compound  symmetry  case  theory  volume [Å³ per atom]
MnNi2Al3  P4/mmm  -  PBEsol  12.0
NiCo2S4  Fd-3m  -2% biaxial strain in the (001) plane  PET-MAD-S 1.6 (machine-learned potential)  14.0
Hf3ZrSb2As2  P-6m2  -  PBEsol  21.3
BaPdSe2O6  C2/c  -  SevenNet-l3i5 (machine-learned potential)  18.0